Simulation summary

Compound  Symmetry  System  Theory  Remark  Result  measured
ramsdellite TiO2  -  Cr_Ti, substituted fraction x = 1/8  HLE17  doubtful  calculated widest gap near the Fermi level 1.571 eV  undoped TiO2 (anatase, I41/amd): band gap = 3.2 eV
YSc2InN4  Pmmm  neutral Ar interstitial, 32-atom cell  DFT-r2SCAN  -  calculated widest gap near the Fermi level 1.199 eV; calculated gap between filled and empty levels 1.199 eV  -
InGaB2N4  I-42m  -  DSH  -  calculated widest gap near the Fermi level 3.666 eV; calculated gap between filled and empty levels 3.666 eV  -
Cs2La2SSe3  P3m1  As substituting for Se (site 2 of 3), 16.7% As  DFT-r2SCAN  -  calculated widest gap near the Fermi level 1.195 eV; calculated gap between filled and empty levels 0.000 eV  -
Y2Sc3InN6  P2/m  C_N (next to 4 Sc and 2 Y), substituted fraction x = 1/12  DFT-HSE06  -  calculated widest gap near the Fermi level 0.922 eV; calculated gap between filled and empty levels 0.000 eV  -
Pb3SSe2  P-1  P_Se (site 1 of 2), substituted fraction x = 1/8  DFT-HSE06  -  calculated widest gap near the Fermi level 0.435 eV; calculated gap between filled and empty levels 0.000 eV  -
RbK2I3  Immm  Ba_K, substituted fraction x = 1/10  DFT-HSE06  -  calculated widest gap near the Fermi level 4.653 eV; calculated gap between filled and empty levels 0.000 eV  -
Sn2CN2O  Pccn  Ge_N, substituted fraction x = 1/16  DFT-HSE06  doubtful  calculated widest gap near the Fermi level 0.670 eV  -